According to r2SCAN, tetragonal LaRuSn3 (I4mm) has a Ru quadrupolar coupling magnitude of 12.7 MHz and a Ru NQR frequency ν_NQR (highest line) of 3.81 MHz.
At the r2SCAN level, orthorhombic H5LiMgNa2 (Cmc2_1) shows a Mg quadrupolar coupling magnitude of 3.28 MHz and a Mg NQR frequency ν_NQR (highest line) of 0.984 MHz.
At the r2SCAN+rVV10 level, La2CoS (Cmcm) shows a S quadrupolar coupling magnitude of 1.09 MHz and a S NQR frequency ν_NQR (highest line) of 0.551 MHz.
According to r2SCAN, orthorhombic B2Ce3N4 (Immm) has a N quadrupolar coupling magnitude of 0.871 MHz and a N NQR frequency ν_NQR (highest line) of 0.780 MHz.
At the r2SCAN+rVV10 level, Cs3LiMg2Cl8 (P-3m1) shows a Mg quadrupolar coupling magnitude of 5.40 MHz and a Mg NQR frequency ν_NQR (highest line) of 1.62 MHz.
At the r2SCAN level, orthorhombic Ga2GeS24V12 (Imm2) shows a Ge quadrupolar coupling magnitude of 6.28 MHz and a Ge NQR frequency ν_NQR (highest line) of 1.05 MHz.
At the r2SCAN level, VCrIr2 (P4/mmm) shows a Cr quadrupolar coupling magnitude of 5.06 MHz and a Cr NQR frequency ν_NQR (highest line) of 2.53 MHz.
At the r2SCAN+U level, orthorhombic CoO8RuSr4 (Cmmm) shows a Ru quadrupolar coupling magnitude of 29.7 MHz and a Ru NQR frequency ν_NQR (highest line) of 8.92 MHz.